DFT results

Task: estimate the MACE-MPA-0 (machine-learned potential) result for S4 Sc2 Ti1 (Cmmm) (remark: without LO-TO splitting).
Answer: highest-frequency Γ mode without LO–TO splitting 341 cm-1

Q: What does PBEsol give for Ca1 Cu2 Ni1 (R3m)?
A: The bulk modulus K is 72 GPa.

Task: estimate the r2SCAN result for Cd4Zn3Te7 (R3m).
Answer: calculated density 5.646 g/cm³, average nearest-neighbour interatomic distance 2.724 angstrom, a-axis lattice constant 4.494 angstrom, lattice parameter c 77.65 angstrom and average distance from the Te site to its 4 nearest neighbors 2.761 angstrom

Q: What does GLLB-SC give for 2H-CuAlO2 (P63/mmc) (+2% biaxial strain in the (11-20) plane)?
A: The theoretical smallest direct gap is 3.847 eV.

Q: What does r2SCAN+D3(BJ) give for Pd1 Pt1 S8 Sn2 (P1̄)?
A: The volume is 20.7 Å³/atom.

Task: estimate the r2SCAN result for Al1 Mo1 (Fd3̄m).
Answer: density of electronic states g(E) within roughly 0.2 eV on either side of the Fermi level 0.246 states/eV per atom, polarization-averaged intraband plasma energy 3.441 eV and direction-averaged ρλ 23.85 10⁻¹⁶ Ω m²

Q: What does PET-OMat-S (machine-learned potential) give for GdIr2Ga2 (I4/mmm) (+2% uniaxial strain along [001])?
A: The lowest optical-branch frequency at the BZ center (negative for an imaginary mode) is 61.15 cm-1.

Task: estimate the WC result for B2 Bi5 Ga2 In1 (R3m).
Answer: density of electronic states g(E) within roughly 0.2 eV on either side of the Fermi level 0.183 states/eV per atom

Q: What does LDA give for AgIn3As2Se2 (P-4m2) (remark: without LO-TO splitting)?
A: The highest-frequency Γ mode without LO–TO splitting is 226 cm-1.

Task: estimate the PBEsol result for orthorhombic BaF₂ (Pnma).
Answer: G_Hill 18.37 GPa, Young's modulus (Voigt–Reuss–Hill average) 49.94 GPa, Hill-averaged Poisson ratio 0.359, speed of sound (longitudinal, polycrystalline) 3.873 km s⁻¹ and polycrystalline shear wave velocity 1.814 km s⁻¹
In the lab, BaF2 (Fm-3m) shows a shear modulus of 25.2 GPa (295 K, Hill average of single-crystal elastic constants) and a Young's modulus of 65.8 GPa. In the lab, BaF2 (cubic, Fm-3m) shows a Poisson's ratio of 0.31 (polycrystal, 293 K). In the lab, BaF2 (fluorite, Fm-3m) shows a longitudinal speed of sound of 4.35 km/s (polycrystal) and a transverse speed of sound of 2.284 km/s (298 K, Hill average, pulse superposition).

Task: estimate the PBEsol result for Au1 Ba1 Ga1 Zn2 (I4mm).
Answer: in-plane ρλ product 15.71 10⁻¹⁶ Ω m², ρλ along the c-axis 20.07 10⁻¹⁶ Ω m², Hill-averaged Poisson ratio 0.393, speed of sound (longitudinal, polycrystalline) 3.157 km s⁻¹, polycrystalline shear wave velocity 1.326 km s⁻¹ and elastic-constant Debye temperature T_D 160.6 K

Task: estimate the r2SCAN result for SrRuTeO6 (P312) (at 20 GPa).
Answer: magnetization M 0.22 μ_B/atom